| compound | system | functional | remark | result |
|---|---|---|---|---|
| SiO2 on Si(001) under 1.5% biaxial tension | Si atom (bonded to 3 O at 1.61 to 1.63 Å and 1 Si at 2.35 Å; 0.5 Å into the Si from the interface) in a stack | HSE | one small model of the interface | ground-state Si partial charge from intrinsic atomic orbitals 1.45 e |
| Ir substitutional at the Pt site of freestanding single-layer 1T-PtS2 | - | r2SCAN+rVV10 | not checked against measurements | formation energy when neutral (from fcc Ir and fcc Pt) 0.71 eV |